With DFT-HSE06, we obtain for monoclinic GePdSe₄ (space group P2/m, no. 10) a calculated Eg^dir of 0.68 eV, a calculated fundamental gap including spin–orbit effects of 0.13 eV and a calculated Eg^dir (with SOC) of 0.68 eV.

Calculations on BaNiPdO4 (space group Imma) with DFT-HSE06 yield a calculated Eg^dir of 2.31 eV.

Calculations on hexagonal AsBaK (space group P6₃/mmc, no. 194) with DFT-HSE06 yield a calculated Eg^dir of 1.21 eV and a calculated fundamental gap including spin–orbit effects of 1.10 eV.

Calculations on orthorhombic MnS₃ScTl (space group Cmcm, no. 63) with DFT-r2SCAN yield a calculated Eg^dir of 1.54 eV and a calculated fundamental gap including spin–orbit effects of 1.47 eV.